First-principles data

MoCl2(ads) → MoCl(ads) + Cl(ads) on Mo(110) at a C precoverage of 5.3 nm⁻² (lateral cell area: 1.12 nm²) was studied in harmonic transition-state theory on r2SCAN+rVV10//rev-vdW-DF2 (remark: the same calculation in rev-vdW-DF2 missed its lab check on clean surfaces' barriers; the surface itself rearranges; the layer has a lower arrangement that the search missed; the layer rearranges into a higher form than its reference, and a lower one may exist), where its log₁₀ of the forward rate constant kf (s⁻¹) at 200 °C equals 12.0, its log₁₀ of the forward rate constant kf (s⁻¹) at 300 °C equals 12.0 and its log₁₀ of the forward rate constant kf (s⁻¹) at 400 °C equals 12.1.